Calculated properties

| formula | space group | case | theory | remark | result |
|---|---|---|---|---|---|
| gaseous Mo(EtCp) | - | name: (ethylcyclopentadienyl)molybdenum | G0W0@ωB97X-D3(BJ)//ωB97X-D3(BJ) | not checked against measurements | BE of occupied level 1 (levels counted from the highest, degeneracies grouped) 6.0 eV; BE of occupied level 2 (levels counted from the highest, degeneracies grouped) 6.1 eV; BE of occupied level 3 (levels counted from the highest, degeneracies grouped) 7.7 eV; BE of occupied level 4 (levels counted from the highest, degeneracies grouped) 7.9 eV; BE of occupied level 5 (levels counted from the highest, degeneracies grouped) 8.4 eV; BE of occupied level 6 (levels counted from the highest, degeneracies grouped) 8.6 eV |
| pristine MgO(100) | - | band of the rock of CH3 bonded to Mg and Si (mixed with the rock of CH3 bonded to Si; the higher in wavenumber of 2 such; one mode per cell) at the reacting site after the step SiMe3(NMe2) → SiMe3* + NMe2*, computational cell 1.4 nm² in area | rev-vdW-DF2 | not checked against measurements; the product may have lower forms | absolute IR intensity A per cell (E-field perpendicular to the surface) 0.0 km/mol |
| cubic Y2O3 | Ia-3 | F on O's site next to Zr on Y's site, in its lowest form at each charge | DFT (r2SCAN) | not checked against measurements | relaxation volume at charge -1, Fermi level at the top of the valence band 3.6 Å^3; relaxation volume (charge state -1, electron reservoir at the CBM) -0.8 Å^3 |
| AlAs | F-43m | in compression along [100], other stresses relaxed | DFT (r2SCAN) | - | compressive true stress σ_true at 0.8% compressive strain 0.64 GPa; compressive true stress σ_true at 2% compressive strain 1.56 GPa; compressive true stress σ_true at 4% compressive strain 2.95 GPa; compressive true stress σ_true at 6% compressive strain 4.17 GPa; compressive true stress σ_true at 8% compressive strain 5.24 GPa; compressive true stress σ_true at 10% compressive strain 6.17 GPa |
| bare (0001)-oriented slab of hexagonal La₂O₃ | - | I atom (bonded to 3 La of the surface) of reacted SiH2I2 (split into H2ISi (on La and O) and I (on La)), adsorption density 0.83 nm⁻² | r2SCAN ΔSCF on r2SCAN+rVV10 geometries | not checked against measurements; other products may be lower; a little less sure, as it converged slowly | I 3d5/2 XPS chemical shift referenced to the I atom bonded to Si in the free SiH₂I₂ molecule -3.19 eV; core-hole screening part of the I 3d5/2 CLS relative to I bonded to Si in an isolated SiH₂I₂ molecule -1.34 eV |
| Si-site vacancy near SiO₂ on Si(001), model #3 | - | on the Si side, 7.6 Å from interface 1, site with 4 Si nearest neighbors, Fermi level at the Si valence band maximum, Si reservoir | DFT (r2SCAN) | one site in one model; not checked against measurements | formation energy (q = +2) 4.20 eV; formation energy (q = +1) 3.83 eV; formation energy (q = 0) 3.89 eV; formation energy (q = -1) 4.30 eV; formation energy (q = -2) 5.04 eV |
| amorphous InGaZnO4 | - | O atom (neighbours Ga at 1.85 Å (which has 4 O), Ga at 1.98 Å (5 O), In at 2.25 Å (5 O); 2.39 Å from the defect) at an O vacancy (charge +2; the missing O was bonded to 2 Ga and 1 Zn; nearest metals Zn at 2.1 Å, Ga at 2.4 Å, Zn at 2.9 Å, Ga at 2.9 Å and In at 3.1 Å) | LAK with a full core hole on r2SCAN geometries | such values missed their lab check; a learned potential made the glass | O K-edge absorption onset shift relative to the same atom without the defect -0.11 eV; shift in the center of gravity of the O K-edge absorption relative to the same atom without the defect -0.67 eV |
| amorphous In-Ga-Zn oxide (In:Ga:Zn = 4:1:1) | - | O atom (neighbours Ga at 1.94 Å (which has 5 O), In at 2.11 Å (5 O), In at 2.13 Å (5 O)), defect-free, quenched sample 5, 1 eV broadening, energy scale calibrated to ZnO's measured peak | r2SCAN with half a core hole | not checked against measurements; a learned potential made the glass | peak absorption cross section at the oxygen K edge (1st peak out of 4) 0.85 Mb; σ_abs at O K-edge peak 2 of 4 0.84 Mb; photoabsorption cross-section σ at the 3rd of 4 O K-edge peaks 0.85 Mb; O K-edge absorption cross section at the 4th of 4 peaks 0.47 Mb |
| β-Ga₂O₃ | - | Be replacing Ga neighboring In replacing Ga, charge 0, spin 1/2, on the Ga site with 4 O at a mean 1.84 Å and the Ga site with 6 O at a mean 2.00 Å, about C1 symmetry, nucleus: Ga with 4 O at 1.83 to 1.87 Å, 3.15 Å from the atom with the most spin | hybrid DFT (HSE06) | the isotropic part lacks core polarization | Fermi contact term for ⁶⁹Ga -7.20 MHz; anisotropic part (A∥ − a_iso)/2 of the ⁶⁹Ga hyperfine interaction 0.50 MHz |
| the aqueous reaction [BF3(OSiH3)]⁻ + H2O → [BF3(OH)]⁻ + SiH3(OH) | - | undissociated molecules at 1 mol/L in pure water, no explicit solvent | PBE0-D3(BJ)/SMD//B3LYP-D4 | checked against only a few measurements | Gibbs free energy of reaction at 25 °C 1.7 kJ mol⁻¹ |
| wet-etch cleavage of the Si-O bond of Si(CF₃)(OH)₂-OSiH₃ by OH⁻ in water (cluster stand-in for a low-k film or silane monolayer) | - | 3 additional explicit water molecules, 1 M etchant, associative pathway, not the lowest path found | PBE0-D3(BJ)/SMD//B3LYP-D4 | this method missed its lab check | Gibbs free energy barrier at 25 °C (largest rise from the reactants or any preceding minimum) 54.7 kJ mol⁻¹ |
| Ir(CH₂CHCH₂)(CO)₃* + O* → Ir(CO)₃* + CH₂CH(CH₂)O* on Ir(211) (7.7 O/nm² precoverage) | - | slab area 1.82 × 10⁻¹⁴ cm² per cell | harmonic transition-state theory on rev-vdW-DF2 | this method missed its lab check on clean surfaces' barriers; an adsorbed state may be short-lived; it may split as it lands; an earlier saddle may be higher; may be too fast, as any rise to the separated fragments isn't counted | log10 of the forward rate constant in s⁻¹ at 200 °C, per site at unit coverages 0.8; log10 of the forward rate constant in s⁻¹ at 300 °C, per site at unit coverages 3.1; log10 of the forward rate constant in s⁻¹ at 400 °C, per site at unit coverages 4.6 |
| Ca-site-substituted CaTiO₃ in the perovskite structure (1 Pb per 8 f.u.) | - | σ = 0, Pm, pseudocubic axes sorted a ≤ b ≤ c | PBEsol on r2SCAN+rVV10 geometries | not checked against measurements | mean Z*aa(Ca) 2.46 e; average Born effective charge of Ca along the b axis 2.47 e; mean Ca Born charge Z* parallel to the c axis 2.53 e; mean Z*aa(Pb) 3.43 e; average Born effective charge of Pb along the b axis 3.82 e; mean Pb Born charge Z* parallel to the c axis 3.09 e |
| interstitial H near the interface of GeO2 on Ge(001) | - | 0.3 Å into the amorphous GeO2 from interface 2, bonded to 1 O at charge +1, bonded to 1 Ge at charge -1 | DFT (r2SCAN) | one site in one model; one charge is only metastable; its rebonding leaves an atom further out short of a bond; the same calculation in HSE06 missed its lab check | +1/0 trap level above the germanium valence band edge 1.24 eV; +1/-1 trap level above the germanium valence band edge 0.70 eV |
| the aqueous cleavage of the Ge-O bond of Ge(OH)3-OSiH3 (a cluster model of SiGe's oxide) by water | - | 1 further explicit water, in pure water, associative path | DLPNO-CCSD(T)/CBS//B3LYP-D4 plus ωB97M-V/SMD solvation | this method missed its lab check | Gibbs energy change ΔG for forming the prereaction complex from the separated reactants at 25 °C 18.5 kJ mol⁻¹; ΔGIM relative to the sum of the isolated reactants (adduct intermediate, T = 25 °C) 42.5 kJ mol⁻¹; Gibbs free energy ΔG at 25 °C of the second transition state, involving cleavage of the Ge–O bond and 2 hydrogen transfers, referenced to infinitely separated reactants 97.8 kJ mol⁻¹; ΔGPC relative to isolated reactants (T = 25 °C) 29.5 kJ mol⁻¹ |
| bare W(110) | - | band of the Mo-F stretch of F bonded to Mo and W (mixed with the W-F stretch of F bonded to Mo and W; 2 modes per cell) at the reacting site after the step MoF6 → MoF5* + F*, 1.1 nm² cell | rev-vdW-DF2 | the product may have lower forms | mean bond distance of the stretching bonds 2.042 Å |